Q: What does r2SCAN give for ThMnAs2 (P-3m1)?
A: The magnetization M is 0.0 Bohr magnetons per atom.

Task: estimate the r2SCAN result for Mn2Cr5SbO12 (P-3m1).
Answer: calculated E_g^dir 1.60 eV

Task: estimate the r2SCAN result for Cs6K6Ge8Ta6Si4O45 (P3).
Answer: density ρ 4.90 g/cc, formation energy with respect to competing phases 49 meV per atom and E_coh per atom 5.59 eV atom⁻¹

Q: What does DD-r2SCANH with spin-orbit coupling give for ZnBe4Se5 (I-4)?
A: The calculated bandgap energy is 4.0 eV.